Relaxed structures from a DFT study of P on As's site at the Ga core of the perfect 60° dislocation in GaAs (F-43m)

They can include metastable forms and reference structures, such as a clean host or a free molecule. Learned potentials proposed many of the starting structures, and made any amorphous part.

The defect in the dipole's cell (As287Ga288P), relaxed in r2SCAN:
576
Lattice="18.9511 -19.7375 -0.8986 22.6495 19.7375 0.508 0 0 16.0337" pbc="T T T"
As 24.825 -0.432 -0.228
As 23.016 -3.708 0.013
Ga 18.337 -2.88 -0.001
Ga 25.322 -2.869 0.016
Ga 23.181 -6.172 0.142
As 16.101 -3.754 0.086
As 20.643 -16.86 0.21
Ga 23.024 -16.026 0.207
As 23.19 -13.559 0.237
As 25.608 -10.274 0.231
Ga 20.928 -9.453 0.223
As 20.875 -6.992 0.164
As 27.959 -6.918 0.207
Ga 16.269 -6.195 0.224
As 30.338 -3.43 0.19
Ga 16.108 -16.034 0.261
As 16.274 -13.582 0.327
Ga 25.554 -12.766 0.252
Ga 18.579 -12.741 0.266
As 18.623 -10.286 0.267
Ga 27.954 -9.439 0.271
Ga 30.301 -5.988 0.273
Ga 14.07 -9.481 0.386
As 14.013 -7.059 0.39
Ga 11.645 -3.019 0.417
As 11.138 -0.645 0.384
As 11.785 -10.289 0.512
Ga 32.876 -2.721 0.488
Ga 9.475 -6.37 0.622
As 7.162 -7.051 0.726
As 9.471 -3.987 0.746
As 40.426 -0.436 0.665
As 33.505 -0.295 0.732
Ga 35.917 0.448 0.697
As 36.441 2.873 0.829
Ga 5.17 -2.858 0.877
Ga 32.167 3.947 0.948
Ga 1.198 0.442 1.048
As 32.137 6.34 1.049
Ga 34.444 7.044 0.958
As 5.708 -0.441 1.074
Ga 8.134 0.33 1.068
As 8.822 2.743 1.139
As 29.921 3.104 1.128
Ga 27.563 7.076 1.239
Ga 29.815 10.28 1.164
Ga 11.358 3.45 1.266
As 11.315 6.003 1.251
Ga 13.651 6.924 1.327
As 13.657 9.447 1.276
As 27.523 9.495 1.258
Ga 16.001 10.274 1.349
Ga 25.332 13.588 1.341
Ga 25.446 3.744 1.412
As 18.405 6.154 1.408
As 25.314 6.189 1.353
Ga 20.711 6.983 1.404
As 20.669 9.445 1.377
Ga 22.974 10.282 1.351
As 23.027 12.738 1.381
As 16.063 12.764 1.355
Ga 18.424 13.559 1.398
As 25.503 16.04 1.421
As 14.446 -0.544 1.546
As 16.253 2.835 1.463
As 23.211 2.861 1.504
Ga 18.555 3.687 1.492
As 18.621 16.023 1.46
Ga 20.996 16.864 1.467
Ga 16.675 0.386 1.669
Ga 23.62 0.422 1.733
As 21.365 -0.44 1.751
As 28.273 -0.357 1.775
As 19.521 -3.716 2.025
Ga 21.796 -2.881 1.987
As 26.605 -3.656 2.064
Ga 14.933 -2.93 2.072
Ga 28.949 -2.769 2.123
Ga 30.273 0.899 2.061
Ga 19.53 -16.023 2.22
Ga 22.039 -12.735 2.241
As 22.093 -10.269 2.229
Ga 24.423 -9.453 2.225
As 17.422 -7.013 2.228
As 24.389 -6.977 2.162
Ga 19.7 -6.171 2.16
Ga 26.716 -6.136 2.187
As 17.189 -16.881 2.254
As 19.708 -13.564 2.262
Ga 15.181 -12.729 2.346
As 29.119 -10.317 2.294
Ga 17.484 -9.459 2.277
As 31.476 -6.883 2.308
As 15.2 -10.295 2.375
Ga 12.871 -6.266 2.412
As 12.751 -3.853 2.4
Ga 10.64 -9.522 2.539
Ga 33.852 -6.113 2.452
As 34.011 -3.624 2.501
As 10.614 -7.124 2.598
Ga 36.451 -2.859 2.57
As 36.972 -0.43 2.689
Ga 39.353 0.422 2.678
Ga 6.075 -6.209 2.755
Ga 8.461 -3.096 2.792
Ga 32.576 0.736 2.787
As 6.158 -3.777 2.856
Ga 35.462 3.789 2.864
As 35.54 6.212 2.942
As 2.27 -0.415 3.047
As 33.17 3.092 2.959
As 9.048 -0.728 3.094
Ga 4.649 0.435 3.077
As 5.204 2.863 3.108
Ga 7.653 3.619 3.138
Ga 31.002 7.104 3.079
As 30.968 9.507 3.141
Ga 28.775 3.9 3.153
As 7.76 6.112 3.162
As 28.721 6.307 3.223
Ga 10.139 6.89 3.234
As 12.668 2.705 3.309
As 24.113 9.457 3.348
Ga 12.487 10.322 3.259
Ga 26.394 10.306 3.278
As 26.426 12.741 3.328
Ga 13.147 0.234 3.428
As 26.607 2.915 3.418
Ga 14.988 3.637 3.424
As 14.878 6.124 3.355
As 21.883 6.161 3.413
Ga 17.206 6.968 3.398
Ga 24.162 7.008 3.361
As 17.179 9.446 3.362
Ga 19.508 10.265 3.381
As 19.571 12.731 3.399
Ga 21.901 13.565 3.395
Ga 24.432 16.889 3.441
As 19.766 2.859 3.522
Ga 22.04 3.705 3.493
As 22.097 16.023 3.461
As 17.9 -0.445 3.721
Ga 20.159 0.412 3.714
Ga 27.043 0.499 3.726
As 24.824 -0.432 3.781
As 23.017 -3.708 4.022
Ga 18.337 -2.879 4.008
Ga 25.322 -2.869 4.024
As 16.101 -3.754 4.095
As 20.64 -16.859 4.217
Ga 23.022 -16.026 4.215
As 23.189 -13.559 4.245
As 25.607 -10.275 4.24
Ga 20.928 -9.452 4.231
As 20.875 -6.992 4.172
As 27.958 -6.919 4.215
Ga 16.269 -6.194 4.232
Ga 23.182 -6.171 4.15
As 30.337 -3.433 4.199
Ga 16.122 -16.034 4.277
As 16.276 -13.58 4.336
Ga 25.553 -12.766 4.26
Ga 18.58 -12.74 4.275
As 18.624 -10.285 4.276
Ga 27.953 -9.439 4.279
Ga 30.3 -5.99 4.281
Ga 14.071 -9.479 4.395
As 14.013 -7.058 4.399
Ga 11.646 -3.02 4.425
As 11.138 -0.645 4.392
As 11.787 -10.288 4.52
Ga 32.876 -2.733 4.504
Ga 9.475 -6.371 4.63
As 7.163 -7.054 4.732
As 40.426 -0.435 4.673
As 33.502 -0.312 4.748
Ga 35.914 0.447 4.704
As 9.471 -3.988 4.754
As 36.459 2.87 4.848
Ga 5.17 -2.858 4.886
Ga 32.14 3.972 5.006
Ga 34.447 7.044 4.969
As 5.708 -0.442 5.083
Ga 8.133 0.329 5.076
Ga 1.197 0.442 5.057
As 8.822 2.743 5.148
As 29.906 3.109 5.147
As 32.134 6.359 5.066
Ga 27.565 7.072 5.246
Ga 29.818 10.275 5.169
Ga 11.357 3.45 5.274
As 11.315 6.003 5.259
Ga 13.651 6.924 5.335
As 13.657 9.447 5.284
As 27.525 9.493 5.264
Ga 25.332 13.588 5.349
Ga 25.451 3.743 5.417
As 18.405 6.154 5.416
As 25.316 6.188 5.36
Ga 20.712 6.983 5.412
As 20.669 9.445 5.385
Ga 16.001 10.276 5.357
Ga 22.974 10.281 5.36
As 23.027 12.738 5.39
As 16.061 12.766 5.361
Ga 18.423 13.559 5.406
As 25.502 16.04 5.429
As 16.253 2.835 5.472
As 23.215 2.861 5.511
Ga 18.556 3.688 5.501
As 18.62 16.023 5.467
Ga 20.995 16.865 5.475
As 14.447 -0.543 5.554
Ga 16.676 0.387 5.677
Ga 23.62 0.422 5.742
As 21.365 -0.44 5.76
As 28.274 -0.357 5.782
As 19.521 -3.716 6.034
Ga 21.796 -2.881 5.996
As 26.605 -3.656 6.073
Ga 14.934 -2.929 6.081
Ga 28.949 -2.769 6.131
Ga 30.271 0.902 6.07
Ga 19.535 -16.022 6.232
Ga 22.04 -12.734 6.25
As 22.094 -10.268 6.238
Ga 24.424 -9.453 6.234
As 17.422 -7.013 6.237
As 24.39 -6.977 6.171
Ga 19.7 -6.171 6.168
Ga 26.716 -6.136 6.195
As 17.199 -16.882 6.269
As 19.71 -13.564 6.272
As 29.118 -10.317 6.303
Ga 17.485 -9.459 6.285
As 31.476 -6.885 6.317
Ga 15.183 -12.728 6.355
As 15.201 -10.294 6.384
Ga 12.872 -6.265 6.421
As 12.751 -3.852 6.408
Ga 10.641 -9.521 6.547
Ga 33.853 -6.118 6.463
As 34.013 -3.633 6.515
As 10.615 -7.123 6.607
Ga 36.451 -2.86 6.579
As 36.97 -0.43 6.697
Ga 39.352 0.422 6.687
Ga 6.076 -6.212 6.762
Ga 8.461 -3.096 6.8
Ga 32.572 0.736 6.797
As 6.159 -3.78 6.864
Ga 35.462 3.792 6.872
As 33.17 3.091 6.987
As 35.541 6.213 6.952
As 9.048 -0.729 7.103
As 2.269 -0.415 7.056
Ga 4.648 0.436 7.085
As 5.201 2.864 7.116
Ga 7.651 3.62 7.146
Ga 30.998 7.115 7.095
Ga 28.764 3.904 7.171
As 7.759 6.112 7.171
As 28.72 6.311 7.234
Ga 10.139 6.89 7.242
As 30.967 9.516 7.154
As 12.668 2.705 7.317
Ga 12.487 10.321 7.267
Ga 26.396 10.304 7.285
As 26.426 12.74 7.336
Ga 13.147 0.234 7.437
As 26.601 2.914 7.43
Ga 14.988 3.637 7.432
As 14.878 6.124 7.363
As 21.884 6.161 7.421
Ga 17.206 6.969 7.407
Ga 24.163 7.007 7.369
As 17.178 9.448 7.37
As 24.114 9.456 7.356
Ga 19.508 10.266 7.389
As 19.57 12.731 7.407
Ga 21.9 13.566 7.403
Ga 24.432 16.89 7.449
As 19.769 2.859 7.53
Ga 22.044 3.704 7.501
As 22.096 16.024 7.469
As 17.9 -0.445 7.73
Ga 20.16 0.412 7.723
Ga 27.044 0.498 7.734
As 24.824 -0.432 7.79
As 23.017 -3.708 8.03
Ga 18.337 -2.879 8.016
Ga 25.322 -2.869 8.033
As 16.102 -3.753 8.103
As 20.641 -16.859 8.23
Ga 23.022 -16.026 8.225
As 25.607 -10.275 8.248
Ga 20.928 -9.452 8.24
As 20.875 -6.991 8.181
As 27.958 -6.919 8.224
Ga 16.269 -6.194 8.241
Ga 23.182 -6.171 8.159
As 30.337 -3.433 8.207
Ga 16.121 -16.034 8.287
As 16.276 -13.58 8.345
As 23.189 -13.559 8.254
Ga 25.553 -12.766 8.269
Ga 18.58 -12.74 8.283
As 18.625 -10.285 8.284
Ga 27.953 -9.439 8.288
Ga 30.3 -5.99 8.29
Ga 14.071 -9.479 8.403
As 14.013 -7.058 8.408
Ga 11.646 -3.019 8.433
As 11.138 -0.645 8.401
As 11.787 -10.288 8.529
Ga 32.876 -2.733 8.513
Ga 9.475 -6.37 8.639
As 7.164 -7.053 8.743
As 40.425 -0.435 8.683
Ga 35.914 0.447 8.713
As 9.471 -3.988 8.762
As 33.502 -0.312 8.757
Ga 5.17 -2.859 8.893
As 36.459 2.87 8.856
Ga 32.139 3.973 9.031
Ga 34.447 7.045 8.979
As 5.708 -0.442 9.09
Ga 8.134 0.329 9.084
Ga 1.196 0.442 9.066
As 32.133 6.36 9.077
As 8.822 2.743 9.155
As 29.905 3.11 9.159
Ga 29.817 10.276 9.183
Ga 11.357 3.45 9.283
As 11.315 6.003 9.268
Ga 13.651 6.924 9.344
Ga 27.564 7.075 9.256
As 13.657 9.447 9.293
As 27.524 9.495 9.274
Ga 25.451 3.743 9.431
As 18.405 6.154 9.424
As 25.316 6.188 9.37
Ga 20.712 6.983 9.42
As 20.669 9.445 9.393
Ga 16.001 10.276 9.367
Ga 22.974 10.281 9.368
As 23.027 12.738 9.397
As 16.062 12.765 9.373
Ga 18.423 13.559 9.415
Ga 25.332 13.588 9.357
As 25.503 16.04 9.437
As 16.253 2.835 9.479
As 23.215 2.861 9.522
Ga 18.556 3.688 9.508
As 18.62 16.023 9.477
Ga 20.995 16.865 9.484
As 14.446 -0.544 9.562
Ga 16.675 0.386 9.686
As 21.367 -0.439 9.769
As 28.276 -0.356 9.791
Ga 23.623 0.422 9.752
As 19.521 -3.716 10.042
Ga 21.796 -2.881 10.004
As 26.605 -3.655 10.081
Ga 14.933 -2.929 10.09
Ga 28.949 -2.769 10.14
Ga 30.273 0.903 10.079
Ga 19.53 -16.023 10.243
As 22.093 -10.269 10.247
Ga 24.423 -9.453 10.242
As 17.422 -7.013 10.245
As 24.39 -6.977 10.179
Ga 19.7 -6.171 10.177
Ga 26.716 -6.136 10.204
As 17.19 -16.881 10.283
As 19.708 -13.564 10.281
Ga 22.039 -12.735 10.259
As 29.118 -10.317 10.311
Ga 17.485 -9.459 10.294
As 31.476 -6.884 10.326
Ga 15.181 -12.728 10.363
As 15.201 -10.294 10.392
Ga 12.872 -6.265 10.43
As 12.751 -3.852 10.417
Ga 33.852 -6.114 10.474
As 34.011 -3.626 10.528
Ga 10.641 -9.521 10.556
As 10.614 -7.123 10.615
Ga 36.45 -2.859 10.588
As 36.968 -0.429 10.707
Ga 39.35 0.422 10.697
Ga 6.075 -6.209 10.771
Ga 8.461 -3.096 10.809
Ga 32.573 0.738 10.806
As 6.159 -3.777 10.872
Ga 35.461 3.79 10.881
As 33.169 3.093 11.012
As 35.54 6.212 10.962
As 9.048 -0.728 11.111
As 2.27 -0.415 11.063
Ga 4.649 0.435 11.093
As 5.204 2.863 11.124
Ga 31.001 7.107 11.11
Ga 7.653 3.62 11.155
Ga 28.77 3.907 11.184
As 7.76 6.112 11.179
As 28.72 6.313 11.244
As 30.968 9.51 11.166
As 12.668 2.705 11.325
Ga 10.139 6.89 11.251
Ga 12.487 10.321 11.276
Ga 26.395 10.306 11.295
As 26.426 12.741 11.344
Ga 13.147 0.234 11.445
As 26.607 2.916 11.443
Ga 14.988 3.637 11.44
As 14.878 6.124 11.372
As 21.883 6.161 11.429
Ga 17.206 6.968 11.415
Ga 24.162 7.008 11.378
As 17.179 9.446 11.379
As 24.113 9.456 11.364
Ga 19.509 10.265 11.398
As 19.571 12.731 11.416
Ga 21.901 13.565 11.411
As 19.767 2.859 11.538
Ga 22.041 3.705 11.509
As 22.097 16.023 11.477
Ga 24.433 16.889 11.457
As 17.9 -0.445 11.738
Ga 20.159 0.412 11.731
Ga 27.051 0.5 11.747
As 24.829 -0.43 11.8
As 23.017 -3.707 12.039
Ga 18.337 -2.88 12.024
Ga 25.322 -2.868 12.041
As 16.101 -3.754 12.112
As 20.643 -16.86 12.236
Ga 23.024 -16.026 12.232
Ga 20.928 -9.453 12.249
As 20.875 -6.992 12.189
As 27.959 -6.918 12.233
Ga 16.269 -6.194 12.249
Ga 23.181 -6.171 12.167
As 30.337 -3.431 12.217
Ga 16.108 -16.035 12.302
As 23.19 -13.559 12.262
Ga 25.554 -12.766 12.278
Ga 18.578 -12.741 12.292
As 18.623 -10.286 12.293
As 25.608 -10.274 12.257
Ga 27.953 -9.439 12.296
Ga 30.3 -5.988 12.299
As 16.273 -13.582 12.353
Ga 14.071 -9.48 12.412
As 14.013 -7.058 12.416
Ga 11.645 -3.019 12.442
As 11.138 -0.644 12.409
As 11.786 -10.287 12.537
Ga 32.874 -2.723 12.528
Ga 9.475 -6.37 12.647
As 40.426 -0.436 12.69
Ga 35.909 0.449 12.721
As 7.162 -7.051 12.751
As 9.471 -3.987 12.771
As 33.495 -0.295 12.778
Ga 5.17 -2.858 12.902
As 36.44 2.872 12.876
Ga 34.446 7.047 12.988
As 5.708 -0.441 13.099
Ga 8.134 0.33 13.093
Ga 1.198 0.441 13.074
Ga 32.16 3.958 13.079
As 32.138 6.35 13.093
As 8.822 2.743 13.164
As 29.913 3.119 13.173
Ga 29.816 10.279 13.189
Ga 11.358 3.45 13.291
As 11.315 6.003 13.276
Ga 27.563 7.076 13.266
As 13.657 9.447 13.301
As 27.523 9.495 13.283
Ga 25.447 3.744 13.438
As 18.405 6.154 13.433
As 25.314 6.189 13.378
Ga 13.651 6.924 13.352
Ga 20.711 6.983 13.428
As 20.669 9.445 13.402
Ga 16.001 10.274 13.374
Ga 22.974 10.282 13.376
As 23.027 12.738 13.406
As 16.063 12.764 13.38
Ga 18.424 13.559 13.423
Ga 25.332 13.588 13.366
As 25.503 16.04 13.446
As 16.253 2.835 13.488
As 23.212 2.861 13.529
Ga 18.555 3.687 13.517
As 18.621 16.023 13.484
Ga 20.996 16.864 13.492
As 14.446 -0.544 13.571
Ga 16.675 0.386 13.694
As 21.365 -0.44 13.776
As 28.29 -0.35 13.805
Ga 23.62 0.422 13.759
Ga 21.795 -2.882 14.012
As 19.52 -3.717 14.051
As 26.606 -3.653 14.09
Ga 14.933 -2.929 14.098
Ga 28.951 -2.766 14.149
Ga 30.279 0.922 14.112
Ga 19.535 -16.023 14.248
As 24.39 -6.976 14.187
Ga 19.698 -6.173 14.185
Ga 26.717 -6.134 14.212
As 17.197 -16.884 14.285
As 19.709 -13.564 14.288
Ga 22.04 -12.734 14.267
As 22.094 -10.268 14.255
As 29.119 -10.317 14.32
Ga 17.481 -9.464 14.302
Ga 24.424 -9.452 14.251
As 17.42 -7.016 14.253
As 31.476 -6.884 14.334
Ga 15.174 -12.739 14.372
As 15.196 -10.302 14.401
Ga 12.872 -6.265 14.438
As 12.751 -3.852 14.425
Ga 33.853 -6.117 14.48
As 34.016 -3.631 14.531
Ga 10.64 -9.52 14.565
As 10.615 -7.122 14.624
Ga 36.454 -2.859 14.595
As 36.97 -0.429 14.713
Ga 39.352 0.42 14.703
Ga 6.075 -6.209 14.78
Ga 8.461 -3.096 14.817
Ga 32.591 0.808 14.824
As 6.158 -3.777 14.881
Ga 35.391 3.772 14.891
P 33.162 3.098 14.995
As 35.53 6.198 14.969
As 9.048 -0.728 15.12
As 2.27 -0.415 15.072
Ga 4.649 0.435 15.102
As 5.204 2.863 15.133
Ga 30.999 7.118 15.113
Ga 7.653 3.619 15.163
Ga 28.76 3.906 15.19
As 7.76 6.112 15.187
As 30.966 9.518 15.172
As 12.668 2.705 15.334
As 28.72 6.313 15.252
Ga 10.139 6.89 15.259
Ga 12.487 10.321 15.284
Ga 26.394 10.306 15.303
As 26.598 2.915 15.448
Ga 14.988 3.637 15.449
As 14.878 6.124 15.38
As 21.883 6.161 15.438
Ga 17.206 6.968 15.423
Ga 24.161 7.008 15.386
As 17.179 9.446 15.387
As 24.113 9.457 15.373
Ga 19.508 10.265 15.406
As 19.571 12.731 15.424
As 26.426 12.741 15.353
Ga 21.901 13.565 15.42
Ga 13.147 0.234 15.453
As 19.766 2.859 15.546
Ga 22.04 3.705 15.518
As 22.097 16.023 15.486
Ga 24.432 16.889 15.466
As 17.899 -0.446 15.746
Ga 20.159 0.411 15.739
Ga 27.045 0.499 15.751
